Calculated properties

CoCu5Sn6 (space group R-3), (11-20) surface, 7.0 Å film | r²SCAN | surface energy σ: 1.0 J/m^2
Au2Ag3 (space group Fdd2), (100) surface, 9.7 Å film | LDA (remark: doubtful: it includes the strain energy of another functional's geometry) | surface energy σ: 1.2 J/m^2
AcBr2I (space group Cmcm), (001) face, 9.5-Å-thick slab | MACE-MPA-0 (machine-learned potential) | surface energy σ: 0.1 J/m^2
SrIn2P2 (space group R-3m), (11-20) face, 8.2-Å-thick slab | r2SCAN+D3(BJ)-ATM | surface energy σ: 0.9 J/m^2
MoIr (space group P4/mmm), (110) surface, 9.7 Å film | HSE06 (remark: doubtful: it includes the strain energy of another functional's geometry) | surface energy σ: 3.6 J/m^2
HfCuGe2 (space group P4/nmm), (100) face, 7.5-Å-thick slab | PBEsol | surface energy σ: 1.9 J/m^2
Li2O (space group P4_2/mnm), (001) face, 9.2-Å-thick slab | rigid-ion Morse (force field) | surface energy σ: 1.0 J/m^2
YGa3Al2 (space group P-3m1), (10-10) face, 7.8-Å-thick slab | LDA (remark: doubtful: it includes the strain energy of another functional's geometry) | surface energy σ: 1.1 J/m^2